Computed values

Ni9Y2Mg (R3m, rhombohedral), +1.5% biaxial strain in (10-10), no Poisson relaxation by SevenNet-0 (machine-learned potential) → strain energy Es 5.831 meV atom⁻¹, ⟨σ∥⟩ (tension positive) 4.323 GPa
SnGe3Se2Te2 (R3m, rhombohedral), -2.25% [1-100] uniaxial strain, lateral dimensions fixed by r2SCAN+rVV10 → strain energy Es 4.402 meV atom⁻¹, applied uniaxial stress (σ > 0 for tension) -2.336 GPa